Calculated properties

Within r2SCAN+rVV10, the reaction NH3 → NH2* + H* (dissociative adsorption) on bare InAs(110) (1.57 nm² cell) is found to have a length of the new H-As bond in the product of 1.54 Å and a length of the new N-In bond in the product of 2.05 Å.
One impact of a neutral 5 eV H atom on (100) surface of silicon, initially bare with p(2×2) buckled dimers, after addition of 13.5 fluorine atoms per square nanometer (perpendicular incidence, aimed 0.1 Å off the highest Si atom, path 1.30 Å from F (0.8 Å above the top) and 1.50 Å from F (0.6 Å above the top), substrate at 0 K, depths from the host's highest atom, positive downward, negative above) was studied in r2SCAN molecular dynamics (remark: one trajectory, not a mean), where its depth of the projectile (at 12.7 fs) equals -1.74 Å, its depth of the projectile (at 14.8 fs) equals -2.17 Å, its depth of the projectile (at 16.9 fs) equals -2.59 Å, its depth of the projectile (at 19.1 fs) equals -3.02 Å, its depth of the projectile (at 21.2 fs) equals -3.45 Å and its depth of the projectile (at 23.4 fs) equals -3.88 Å.
HNMe2 adsorbed on InP(100)-(2×2), ending in P dimers with one H each (coverage 0.72 per nm², intact) was studied in r2SCAN+rVV10, where its net Bader charge on the adsorbate equals 0.05 e and its vacuum level shift on adsorption equals -0.45 eV.
Within binary-encounter-Bethe (BEB) theory on G0W0 levels//ωB97X-D3(BJ), gaseous Pt(CO)2(NMe3) (name: dicarbonyl(trimethylamine)platinum) (remark: not checked against measurements) is found to have an electron-impact ionization rate coefficient (Maxwellian electrons, kT = 2 eV) of 1.1e-15 m³/s, an electron-impact ionization rate coefficient (Maxwellian electrons, kT = 3 eV) of 7e-15 m³/s, an electron-impact ionization rate coefficient (Maxwellian electrons, kT = 5 eV) of 3.8e-14 m³/s and an electron-impact ionization rate coefficient (Maxwellian electrons, kT = 10 eV) of 1.8e-13 m³/s.
W deposition on an W(110) substrate by thermal ALD with sequential exposures to WBr5 and then CH3CH2OH (doses: 10 Pa for 2 s then 100 Pa for 10 s, with 5 s purges) was studied in a mean-field microkinetic model on r2SCAN+rVV10//rev-vdW-DF2 (worse than guessing on published processes) (remark: this model missed its lab check; no growth of W; that may be false, as this functional puts deposition too far uphill), where its net W growth per cycle (100 °C) equals 0.00 atoms/nm², its net W growth per cycle (200 °C) equals 0.00 atoms/nm² and its net W growth per cycle (300 °C) equals 0.00 atoms/nm².
Within r2SCAN, the Ru-substituted Σ5 (210)[001] STGB (Al site) of CsCl-type NiAl (areal solute density 5.45 atoms/nm²) is found to have a shortest Ru-Ni distance of 2.56 Å, a shortest Ru-Al distance of 2.62 Å, a shortest Ru-Ru distance of 2.86 Å, a Bader charge of the Ru solute of -1.04 e and an expansion normal to the boundary, relative to the clean one of -0.13 Å.
Within r2SCAN+rVV10 on rev-vdW-DF2 geometries, an ordered monolayer of the amine C12H27N (R-NH2 → RNH2*, R = dodecyl) on adsorbate-free TiC(100) (grafting density 5.36 molecules/nm², 1 per simulation cell) (remark: this kind of calculation missed its lab check; such changes were mostly too negative) is found to have a change in work function on coating of -2.63 eV.
A Si dangling bond (backed by three Si, a centre of the Pb family) near the interface of SiO2 on a Si(001) substrate (0.9 Å into the Si from interface 1, total charge 0, reaction: Si-H + H2O → Si-OH + H2) was studied in r2SCAN + harmonic transition-state theory (remark: one path at one site in one model; only H's modes are counted; no tunnelling; not checked against measurements), where its kinetic isotope effect on the reverse rate, hydrogen over deuterium (at 125 °C) equals 1.8 and its kinetic isotope effect on the reverse rate, hydrogen over deuterium (at 400 °C) equals 1.9.
Si2H6* dissociation to 2 SiH3* on NiSi(111) (mixed Ni/Si termination) with a PF3 coverage of 2.6 nm⁻² (lateral cell area: 1.16 nm²) was studied in r2SCAN+rVV10//rev-vdW-DF2 (remark: the same calculation in rev-vdW-DF2 missed its lab check on clean surfaces' barriers; the surface itself rearranges; the layer rearranges into a higher form than its reference, and a lower one may exist; it binds differently on the clean surface), where its energy of the transition state less that on the clean surface, both relative to the gas equals 0.28 eV.
The band of the Ge-H stretch of GeH bonded to three Ge (5 modes per cell) at the reacting site before the step Ge-H* + MoO2Cl2 → Ge-MoO2Cl* + HCl on Ge(111), with one H on each top Ge atom (1.2 nm² cell) was studied in r2SCAN+rVV10, where its harmonic wavenumber of the band's lowest mode equals 2038 cm-1 and its harmonic wavenumber of the band's highest mode equals 2050 cm-1.
Within rev-vdW-DF2, the band of the scissor of CH2 bonded to C and Si (one mode per cell) at the reacting site before the step O-H* + O-Si(nPr)Cl2* → (O)2Si(nPr)Cl* + HCl (earlier: Si(nPr)Cl3 binds at O-H and loses Cl as HCl) on amorphous SiO2 slab bearing 4.1 OH per square nanometer of surface (A_cell = 1.5 nm²) (remark: not checked against measurements; one small patch, and a learned potential made the glass) is found to have an infrared intensity (per cell, field normal to the surface) of 0.1 km/mol.
Within r2SCAN+rVV10//rev-vdW-DF2, the reaction Cu(hfac)(cod)(g) + 2 Al(CH3)3(g) → CuAl(s) + Al(hfac)(CH3)2(g) + 1/2 cod(g) + 1/2 cyclo[CHCHCHCHCHCHCHCH](g) + 1/2 C2H4(g) + 3 CH4(g) (cod: 1,5-cyclooctadiene, hfac: hexafluoroacetylacetonate) (remark: this method missed its lab check, putting depositions too far uphill) is found to have an electronic reaction energy of -2.73 eV, a reaction free energy with each gas at 1 bar (200 °C) of -4.00 eV, a reaction free energy with each gas at 1 bar (300 °C) of -4.25 eV and a reaction free energy with each gas at 1 bar (400 °C) of -4.49 eV.